orthorhombic Ru₄Nb₃Ge₄ (Immm, #71)
functional: DFT-PBEsol
atomic volume: 15.4 Å³ per atom

PtCo4Ni3 (Pmm2)
functional: DFT-PBEsol
atomic volume: 11.1 Å³ per atom